Calculations on a Fe-on-Cu substitution in L12 AuCu3 (on 1 of 24 sublattice sites) with HSE yield a N(E) within ~0.4 eV of E_F of 0.248 states/eV per atom, a spin polarization near the Fermi level of -5.98 %, a total spin moment m_s of the cell of 3.424 Bohr magnetons and a maximum spin magnetic moment on a single atom of 3.498 Bohr magnetons.

With HISS, we obtain for a neutral W antisite on the Mo site in orthorhombic TaNb2W4Mo (Pmmm) (simulation box of 32 atoms) a N(E) within ~0.4 eV of E_F of 0.463 states/eV per atom.

With r²SCAN, we obtain for rhombohedral Zr4NbCN4 (R3m) a N(E) within ~0.4 eV of E_F of 0.343 states/eV per atom.

With GGA-PBEsol, we obtain for a neutral missing Ge atom in cubic CrCo2Ge (Fm-3m) (simulation box of 32 atoms) a N(E) within ~0.4 eV of E_F of 0.865 states/eV per atom, a spin polarization near the Fermi level of 79.80 %, a total spin moment m_s of the cell of 28 Bohr magnetons and a maximum spin magnetic moment on a single atom of 2.045 Bohr magnetons.